Computed values

## ScLi$_{2}$RbSb$_{2}$ [No. 164]
GGA-PBEsol results
remark: without LO-TO splitting
highest-frequency Γ mode without LO–TO splitting: 422 cm^-1

## Ba3Sc4O9 [R3], on the lattice of Ba3Lu4O9
r2SCAN meta-GGA results
remark: without LO-TO splitting
highest-frequency Γ mode without LO–TO splitting: 617 cm^-1